Calculated properties

| crystal | symmetry | method | result |
|---|---|---|---|
| MnSiO$_3$ | P2$_1$/c | r²SCAN+U, with HSE06's ε∞ | highest optical phonon frequency for q → 0 including the nonanalytic term 1105 1/cm; static birefringence 0.52 |
| Gd$_2$O$_3$ | Pnma | r²SCAN, with HSE06's ε∞ | highest optical phonon frequency for q → 0 including the nonanalytic term 589 1/cm |
| Fe$_2$VO$_5$ | C2/c | r²SCAN+U, with HSE06's ε∞ | highest optical phonon frequency for q → 0 including the nonanalytic term 801 1/cm; largest principal refractive index 2.55 |
| La4Gd4Cu4ZrTiO20 | P-1 | r²SCAN+U, with HSE06's ε∞ | highest optical phonon frequency for q → 0 including the nonanalytic term 764 1/cm; largest principal refractive index 2.23 |
| LaGdCuO$_4$ | Pbcm | r²SCAN+U, with HSE06's ε∞ | highest optical phonon frequency for q → 0 including the nonanalytic term 677 1/cm; largest principal refractive index 2.22 |
| gamma-MnS | - | r²SCAN+rVV10, with HSE06's ε∞ | highest optical phonon frequency for q → 0 including the nonanalytic term 355 1/cm |
| gadolinium aluminum garnet (Gd$_3$Al$_5$O$_{12}$) | - | r²SCAN, with HSE06's ε∞ | highest optical phonon frequency for q → 0 including the nonanalytic term 850 1/cm |
| CuBe$_4$O$_5$ | P$\bar{4}$m2 | r²SCAN+U, with HSE06's ε∞ | highest optical phonon frequency for q → 0 including the nonanalytic term 1093 1/cm; spectral width with ε′ < 0 between 770 and 1250 cm⁻¹ 198 1/cm |
| Ba$_2$NiUO$_6$ | Fm$\bar{3}$m | r²SCAN+U, with HSE06's ε∞ | highest optical phonon frequency for q → 0 including the nonanalytic term 739 1/cm; spectral width with ε′ < 0 between 30 and 330 cm⁻¹ 74 1/cm |
| FeVO$_4$ | C2/m | r²SCAN+U, with HSE06's ε∞ | highest optical phonon frequency for q → 0 including the nonanalytic term 1043 1/cm |
| Cu$_2$Ge$_3$O$_8$ | C2/m | r²SCAN+U, with HSE06's ε∞ | highest optical phonon frequency for q → 0 including the nonanalytic term 756 1/cm; static birefringence 0.45 |
| CrVO$_4$ | C2/m | r²SCAN+U, with HSE06's ε∞ | highest optical phonon frequency for q → 0 including the nonanalytic term 971 1/cm; static birefringence 7.72 |